Computed values

Within r²SCAN, the (100) Ba2CuO3 surface [Immm] (film thickness 3.8 Å) (remark: doubtful) is found to have an electron work function of 1.38 eV.
Within GFN1-xTB (tight binding), a chromium-on-tungsten substitution (site 1 of 2) in MoNbS8W2 [P1] (sublattice concentration 1/6) is found to have a N(E) within ~0.4 eV of EF of 0.502 states/eV per atom.